Calculated properties

Formula & System & Functional & Remark & Energy change on dissociation at 0 K [eV] \\
\hline
gas-phase dissociation HfCpH3⁻ → HfH3 + Cp⁻ & - & ωB97M-V//ωB97X-D3(BJ) & not checked against measurements & 3.55 \\
gas-phase dissociation triaz⁻ → CH3CHNNNCH(CH3)2 + CH3⁻ & parent molecule: the neutral radical of the 1,3-diisopropyltriazenido ligand & ωB97M-V//ωB97X-D3(BJ) & not checked against measurements & 2.96 \\
gas-phase dissociation SbH2(SMe)⁺ → SbH2⁺ + SMe & - & ωB97M-V//ωB97X-D3(BJ) & not checked against measurements & 2.43 \\
the gas-phase dissociation C2F5CH2OH⁺ → CF3CF2CH2⁺ (rearranged) + OH & parent molecule: 2,2,3,3,3-pentafluoro-1-propanol & ωB97M-V//ωB97X-D3(BJ) & not checked against measurements & 1.21 \\
gas-phase dissociation 2-C4F6⁺ → CF3CCCF2 + F⁺ & parent molecule: hexafluoro-2-butyne & ωB97M-V//ωB97X-D3(BJ) & not checked against measurements & 10.30 \\
formation of Br⁺ and CHBr₂ by cleavage of the rearranged molecular ion CHBr₃⁺ in the gas phase & - & ωB97M-V//ωB97X-D3(BJ) & not checked against measurements & 4.10 \\
gas-phase dissociation TeH(NMe2)⁺ → TeH⁺ + NMe2 & - & ωB97M-V//ωB97X-D3(BJ) & not checked against measurements & 3.15 \\
gas-phase fragmentation of FeBr₂(CO)₂⁺ to Br⁺ and neutral FeBr(CO)₂ & - & ωB97M-V//ωB97X-D3(BJ) & not checked against measurements; a ground state's spin is unsure & 5.48 \\
separation of Al(CF₃)⁺ into Al⁺ and CF₃ fragments in vacuum & - & ωB97M-V//ωB97X-D3(BJ) & not checked against measurements & 0.25 \\
gas-phase dissociation MoO2Cl(OtBu)⁺ → MoO2Cl⁺ + OtBu & - & ωB97M-V//ωB97X-D3(BJ) & not checked against measurements & 3.65 \\
fragmentation of gas-phase GeF(OH)⁺ to OH⁺ and neutral GeF & - & ωB97M-V//ωB97X-D3(BJ) & not checked against measurements & 6.98 \\
gas-phase dissociation CF3NF2⁻ (much stretched) → NF2CF2⁻ (rearranged) + F & parent molecule: pentafluoromethylamine & ωB97M-V//ωB97X-D3(BJ) & not checked against measurements & 1.73 \\